Simulation summary

Within PBEsol, Pb5HgSe3Te3 (P3m1) is found to have a theoretical smallest direct gap of 0.489 eV.
Within MGGAC, Al2ZnO4 spinel (Fd-3m) is found to have a theoretical smallest direct gap of 5.020 eV.
Within HSE06+D3, ScGa2B3N6 (P-62m) is found to have a theoretical smallest direct gap of 2.572 eV.
LaPbNaBr6 (P3) was studied in B3LYP, where its theoretical smallest direct gap equals 4.965 eV.
C3IN (P2_1/m) (at 3 GPa) was studied in DD-r2SCANH, where its theoretical smallest direct gap equals 4.505 eV.
An atomically thin sheet of Ge2SeTe (-1.5% biaxial strain in its plane) was studied in GW (G0W0 from r2SCAN), where its theoretical smallest direct gap equals 0.840 eV.
AlLiSiGeO6 (P2) (+1% biaxial strain in the (010) plane, other dimensions held) was studied in PBE0, where its theoretical smallest direct gap equals 7.095 eV.
Within r2SCAN, Zn2Cd3Se3Te2 (Cm) (-0.75% uniaxial strain along [100]) is found to have a theoretical smallest direct gap of 0.916 eV.